Computed values

Within DFT (PBEsol), Li2TlAsI6 (R-3, #148) is found to have a bulk elastic modulus of 13 GPa.
Within PET-OMat-S (machine-learned potential), Ti2HfSn (Cmcm) is found to have a bulk elastic modulus of 108 GPa.